Computed values

| crystal | symmetry | theory | result |
|---|---|---|---|
| ordered W₀.₇₅Mo₀.₂₅ | Fm3̄m, cubic | r2SCAN+rVV10 | calculated density 17.09 g/cm³; ΔE vs. competing phases 3 meV per atom; cohesive energy (E_coh) 7.80 eV per atom; Fermi-level density of states 0.45 per eV per atom |
| CrTiF6 | I4/mmm | r2SCAN+U | calculated density 2.86 g/cm³; ΔE vs. competing phases 78 meV per atom |
| Na3Fe4CrO9 | C2/c | r2SCAN+rVV10 | calculated density 3.91 g/cm³; cohesive energy (E_coh) 4.98 eV per atom |
| Hg₇Cd₈PtTe₈S₈ | P1, triclinic | r2SCAN+rVV10 | calculated density 6.72 g/cm³; ΔE vs. competing phases 130 meV per atom; cohesive energy (E_coh) 2.45 eV per atom |
| LuRhGe | Pnma, orthorhombic | r2SCAN | calculated density 10.91 g/cm³; ΔE vs. competing phases -38 meV per atom; cohesive energy (E_coh) 5.59 eV per atom; Fermi-level density of states 0.34 per eV per atom |
| KCuSe | P6₃/mmc, hexagonal | r2SCAN | calculated density 4.18 g/cm³; ΔE vs. competing phases 13 meV per atom; cohesive energy (E_coh) 3.23 eV per atom |
| ScAg₂Ga | Fm3̄m, cubic | r2SCAN | calculated density 7.82 g/cm³; ΔE vs. competing phases 69 meV per atom; cohesive energy (E_coh) 3.44 eV per atom; Fermi-level density of states 0.35 per eV per atom |
| CaIr₂GaGe | I4mm, tetragonal | r2SCAN | calculated density 10.45 g/cm³; ΔE vs. competing phases 19 meV per atom; cohesive energy (E_coh) 5.32 eV per atom; Fermi-level density of states 0.45 per eV per atom |